Computed values

crystal  space group  method  result
tetragonal Au-In-Bi compound AuIn3Bi  P4/nmm, tetragonal  r2SCAN meta-GGA  formation energy from the elements -0.18 eV per atom
tetragonal titanium copper hydride (TiCuH)  P4/nmm, tetragonal  r2SCAN meta-GGA  ρ 6.11 g/cm³; E_coh 3.93 eV per atom; DOS at EF 0.41 per eV per atom
trigonal barium tantalum vanadium oxide (Ba3TaVO8)  P-3, trigonal  r2SCAN meta-GGA  formation energy from the elements -3.22 eV per atom
monoclinic zinc aluminum technetium sulfide (ZnAl4TcS8)  Cm, monoclinic  r2SCAN+rVV10  V/N 17.6 A^3/atom
Li2RuF6  P42/mnm  r2SCAN+rVV10  ρ 4.01 g/cm³; formation energy ΔEcp relative to the most competing phases -60 meV per atom; E_coh 4.29 eV per atom
tetragonal U3BC3  P4/nmm, tetragonal  DFT (PBE)  largest atomic magnetic moment 0.59 μ_B; saturation magnetisation μ_0M_s 0.20 T; absolute DOS spin polarization at EF 15 %; lowest energy among non-FM spin configurations, referenced to FM 1 meV per magnetic atom
La2ReN3  Immm  r2SCAN meta-GGA  V/N 15.7 A^3/atom
monoclinic RbBiSiS4  P21/c, monoclinic  r2SCAN+rVV10  net spin moment 0.00 μB per atom
tetragonal Y3Bi4O8Cl5  P4mm, tetragonal  r2SCAN meta-GGA  V/N 17.8 A^3/atom
tetragonal lutetium silver molybdenum oxide (LuAgMo2O8)  I-4, tetragonal  r2SCANh  net spin moment 0.00 μB per atom
Heusler Rh2CuSn  -  r2SCAN meta-GGA  net spin moment 0.00 μB per atom
chalcopyrite AgAlTe2  -  HSE06 hybrid DFT  net spin moment 0.00 μB per atom